Simulation summary

InMnVO6 (indium manganese vanadium oxide) [P4_2nm, no. 102] by PBE+U => cell volume per atom 11.0 Å3/atom